Simulation summary

r²SCAN+D4 predicts that Hg2SCN (Cm, No. 8) has a lowest zone-centre optical mode frequency of 20 cm^-1 and a wavenumber of the highest vibrational mode at the Brillouin zone center with TO–LO splitting of 2142 cm^-1.

r²SCAN+D4 gives ScOCl (Pmmn) a lowest zone-centre optical mode frequency of 76 cm^-1, a wavenumber of the highest vibrational mode at the Brillouin zone center with TO–LO splitting of 668 cm^-1 and a smallest principal static dielectric constant of 4.38.

r²SCAN+D4 gives BiSbSe2S (P3m1, No. 156) a lowest zone-centre optical mode frequency of 43 cm^-1, a wavenumber of the highest vibrational mode at the Brillouin zone center with TO–LO splitting of 253 cm^-1 and a mean polar phonon frequency of 57 cm^-1.

r²SCAN+rVV10 gives NaCuHfSe3 (Cmcm, No. 63) a lowest zone-centre optical mode frequency of 42 cm^-1, a wavenumber of the highest vibrational mode at the Brillouin zone center with TO–LO splitting of 233 cm^-1 and a mean polar phonon frequency of 63 cm^-1.

r²SCAN+rVV10 gives KCaBi (P4/nmm, No. 129) a lowest zone-centre optical mode frequency of 56 cm^-1, a wavenumber of the highest vibrational mode at the Brillouin zone center with TO–LO splitting of 198 cm^-1 and a mean polar phonon frequency of 65 cm^-1.

r²SCAN+rVV10 gives lithium aluminum tetrafluoride (I-4, No. 82) a lowest zone-centre optical mode frequency of 37 cm^-1 and a wavenumber of the highest vibrational mode at the Brillouin zone center with TO–LO splitting of 850 cm^-1.

r²SCAN+rVV10 predicts that Rb3BAs2 (C2/c, No. 15) has a lowest zone-centre optical mode frequency of 45 cm^-1 and a wavenumber of the highest vibrational mode at the Brillouin zone center with TO–LO splitting of 1025 cm^-1.

r²SCAN+rVV10 gives K2PtS2 (Immm, No. 71) a lowest zone-centre optical mode frequency of 92 cm^-1 and a wavenumber of the highest vibrational mode at the Brillouin zone center with TO–LO splitting of 357 cm^-1.